Calculated properties

With HSE06 on r²SCAN geometries, we obtain for an O atom (bonded to 2 In and 1 Ga; 3.20 Å from the defect) at an O vacancy holding one H (charge -1; as H on metal; the missing O was bonded to 4 In; nearest metals In at 1.7 Å, In at 1.9 Å, In at 2.2 Å, In at 3.1 Å and In at 3.7 Å) in amorphous mixed oxide of indium, gallium and zinc in the atomic proportions 10:1:1 (remark: such values missed their lab check; a learned potential made the glass; it may ionize in a larger cell; metals trap two of the electrons, and in HSE06 such forms are almost never as stable as charge +1) a ¹⁷O NMR quadrupolar coupling parameter C_Q of 3.53 MHz. Calculations on an O atom (bonded to 1 In and 2 Ga; 3.21 Å from the defect) at an O vacancy (charge 0; the missing O was bonded to 2 In and 1 Ga; nearest metals Ga at 1.6 Å, In at 1.9 Å, In at 2.4 Å, Ga at 3.0 Å and Ga at 3.4 Å) in amorphous oxide of In and Ga in the atomic ratio 1:2 with HSE06 on r²SCAN geometries (remark: such values missed their lab check; a learned potential made the glass) yield a ¹⁷O NMR quadrupolar coupling parameter C_Q of 6.04 MHz.